{"compound": "tetragonal AlCu2Rh", "space_group": "P4/mmm", "method": "HSE", "remark": "doubtful: it includes the strain energy of another functional's geometry", "formation energy per atom [eV atom⁻¹]": -0.53}
{"compound": "monoclinic HfH2SeS", "space_group": "C2/m", "method": "RPA@r2SCAN", "formation energy per atom [eV atom⁻¹]": -0.97}
{"compound": "Hf2CrN", "space_group": "R-3m", "method": "r2SCAN-L", "remark": "doubtful: it includes the strain energy of another functional's geometry", "formation energy per atom [eV atom⁻¹]": -0.72}
{"compound": "La2Ag2O5", "space_group": "C2/m", "method": "MS0", "remark": "doubtful: it includes the strain energy of another functional's geometry", "formation energy per atom [eV atom⁻¹]": -2.11}
{"compound": "orthorhombic MoVSiGe", "space_group": "Pmm2", "method": "HSE", "remark": "doubtful: it relaxed to a cell whose proportions differ from the given one's by over 8%", "formation energy per atom [eV atom⁻¹]": -0.17}
{"compound": "orthorhombic Ga5BP6", "space_group": "Pmm2", "method": "r²SCAN", "formation energy per atom [eV atom⁻¹]": -0.43}
{"compound": "tetragonal MgCs2I4", "space_group": "I4/mmm", "method": "HSE", "formation energy per atom [eV atom⁻¹]": -1.54}
{"compound": "rhombohedral RhZr3Hf2", "space_group": "R-3m", "method": "GGA-PBEsol", "formation energy per atom [eV atom⁻¹]": -0.21}
{"compound": "CsCaIrH6", "space_group": "F-43m", "method": "r2SCAN+SOC", "formation energy per atom [eV atom⁻¹]": -0.45}
{"compound": "YRh2NiB", "space_group": "P4/mmm", "method": "BLYP", "formation energy per atom [eV atom⁻¹]": -0.74}
{"compound": "Ba2Ag6SnPb", "space_group": "Amm2", "method": "r²SCAN", "formation energy per atom [eV atom⁻¹]": -0.26}
{"compound": "monoclinic ordered Sb2Te0.5Se2.5", "space_group": "Cm", "method": "r2SCAN+D3(BJ)", "formation energy per atom [eV atom⁻¹]": -0.25}